According to PET-OMat-S (machine-learned potential), intermetallic Ta₅Mn (space group #65) has an arithmetic mean of the Voigt and Reuss shear moduli of 49.40 GPa, a VRH Young's modulus of 136.7 GPa, a maximum phonon frequency at Γ (simulation cell) of 220.6 cm^-1, a VRH Poisson's ratio of 0.384, a longitudinal acoustic velocity (polycrystalline average) of 4.099 km s⁻¹ and a speed of sound (shear waves, polycrystal) of 1.780 km s⁻¹.
At the PET-OMat-S (machine-learned potential) level, an Au-for-Rh substitution in intermetallic Zr₆RhSn (space group #200) (1/4 substitution) shows a substitution energy of -0.40 eV.